Calculations on Be2Cu4SiGeSe8 in Imm2 with HSE06 hybrid DFT (remark: doubtful: it includes the strain energy of another functional's geometry) yield an excess enthalpy over a mechanical mixture of Amm2 BeCu$_{2}$SiSe$_{4}$ and Amm2 BeCu$_{2}$GeSe$_{4}$ of -0.282 meV per atom.